Calculated properties

Task: estimate the optB88-vdW//rev-vdW-DF2 result for SiH2I2* -> SiH2I* + I* on RhSi(011) with the MnP structure, Si-terminated, in the b < a < c setting (remark: the same calculation in rev-vdW-DF2 missed its lab check; it probably has a faster way to split).
Answer: transition-state energy relative to the adsorbed reactant 0.48 eV and transition-state energy referenced to the vapour-phase reactant -0.35 eV

Task: estimate the harmonic transition-state theory on r2SCAN+rVV10//rev-vdW-DF2 result for *N2H4 → *NH2NH + *H on Mo(110) predosed with oxygen to 8.0 atoms nm⁻² (1.12 nm² surface supercell) (remark: the same calculation in rev-vdW-DF2 missed its lab check on clean surfaces' barriers; the barrier may be too high, as the path starts above the reactants' lowest state).
Answer: log10 of the forward rate coefficient in s⁻¹ at 200 °C 2.8, log10 of the forward rate coefficient in s⁻¹ at 300 °C 4.5, log10 of the forward rate coefficient in s⁻¹ at 400 °C 5.6 and log10 of the reverse rate constant in s⁻¹ at 300 °C, per site at unit coverages -3.5

Task: estimate the DFT (PBEsol) result for the band of the antisymmetric Sn-H stretch of SnH3 bonded to Si (one mode per cell) at the reacting site after the step SnH4(g) → SnH3* + H* (at the two atoms of one dimer (bare Si and bare Si)) on clean Si(001)-2×1 (2.4 nm² cell) (remark: the product may have lower forms).
Answer: average length of the stretching bonds 1.714 angstrom

Task: estimate the rev-vdW-DF2 result for cyclo[CH(SiCl3)CHCHCHCH]* ⟶ cyclo[CH(SiCl2)CHCHCHCH]* + Cl* on TaSi2(10-12) with Si termination (remark: this method missed its lab check).
Answer: transition-state energy relative to the adsorbed reactant 1.39 eV and transition-state energy referenced to the vapour-phase reactant 0.09 eV

Task: estimate the r2SCAN with HSE06 band edges result for Mg-site B (BMg) in magnesium aluminate spinel (μi = μi(pure element) for every species) (remark: not checked against measurements).
Answer: defect formation enthalpy with the Fermi energy at midgap 2.76 eV and equilibrium charge state for a mid-gap Fermi level 1 e

Q: What does HSE06 hybrid DFT give for a N interstitial defect (N_i) in ordered Hf0.5Zr0.5O2 (space group Pc) (polar orthorhombic phase, Hf and Zr in alternate (001) planes, charge -2, spin 1/2, about C1 symmetry, nucleus: O with 1 N at 2.05 Å, 3 Zr at 2.12 to 2.75 Å and 1 Hf at 2.14 Å, part of the defect, 2.05 Å from the atom with the most spin) (remark: this charge is never the stable one; the sign means little, as η is near 1)?
A: The ¹⁷O quadrupolar coupling constant CQ is -2.82 MHz and the asymmetry parameter of the electric-field-gradient (EFG) tensor is 0.98.

Q: What does B2GP-PLYP-D3(BJ)//ωB97X-D3(BJ) give for the gas-phase dissociative ionization e⁻ + Ru(dmae) → Ru⁺ + dmae + 2 e⁻ (dmae: 2-dimethylaminoethoxo) (remark: not checked against measurements; a ground state's spin is unsure; spin-contaminated; an atom's spin-orbit lowering may be too small)?
A: The thermochemical threshold at 0 K is 10.50 eV.

Q: What does scalar-relativistic r2SCAN give for a single gas-phase pair of neutral Mg and Pd atoms (most stable electronic state found)?
A: The energy spacing of the two most stable electronic configurations identified at an interatomic distance of 0.6 Å is 0.52 eV, the energy spacing of the two most stable electronic configurations identified at an interatomic distance of 0.8 Å is 0.68 eV, the energy spacing of the two most stable electronic configurations identified at an interatomic distance of 0.9 Å is 0.06 eV, the energy spacing of the two most stable electronic configurations identified at an interatomic distance of 1 Å is 0.23 eV, the energy spacing of the two most stable electronic configurations identified at an interatomic distance of 1.1 Å is 0.22 eV and the energy spacing of the two most stable electronic configurations identified at an interatomic distance of 1.2 Å is 0.72 eV.

Task: estimate the r2SCAN meta-GGA result for the asymmetric 90° grain boundary (-2 -2 1)/(1 2 -2) in C49 ZrSi2 (remark: nearly the same lattice carries on across it, as at a twin).
Answer: maximum interstitial hole radius, hole centre to nearest atom centre 2.14 angstrom

Task: estimate the r2SCAN ΔSCF on HSE06 geometries result for a Si atom (bonded to 4 O at 1.58 to 1.61 Å; 5.9 Å into the amorphous SiO2 from the interface) (the lower in binding energy of 2 such) in a stack of orthorhombic HfO2(100) on amorphous SiO2 (remark: atoms' shifts narrowly missed their lab check; one small model of the interface; the frozen core made Si's shifts 12% too large in test molecules).
Answer: EB − ⟨EB⟩ for Si 2p (average taken inside the amorphous SiO2) -0.19 eV

Task: estimate the transition-state theory on rev-vdW-DF2//r2SCAN+rVV10 result for the reaction [C4H9S]* + Ru(chd)(CO)3 → [C4H9S]Ru(chd)(CO)2* + CO (Ru(chd)(CO)3 = tricarbonyl(1,3-cyclohexadiene)ruthenium) at a full inhibitor layer of butanethiol (bound by BuSH → C4H9S* + ½ H2; 5.7 per nm²) on bare ruthenium(0001) (at a gas pressure of 10 Pa, in a 1.57 nm² simulation cell) (remark: not checked against measurements; from a constrained structure, not a true saddle; the final products' energy is unknown; with estimated vibrations).
Answer: log10(net TOF / s⁻¹) at 150 °C, without competing reactions -79.4, log10(net TOF / s⁻¹) at 250 °C, without competing reactions -65.0 and log10(net TOF / s⁻¹) at 350 °C, without competing reactions -55.2

Task: estimate the HSE06-D3(BJ) on r2SCAN+rVV10 geometries result for a bilayer of α-In2Se3 (fourfold side down) in AbBcA BaAcB stacking (atomic planes listed from the bottom, A/B/C for anions and a/b/c for cations) (remark: not checked against measurements; a layer's own planes slip at some shifts, so it may keep its form only by symmetry).
Answer: ΔV (top vacuum − bottom vacuum) -2770.3 mV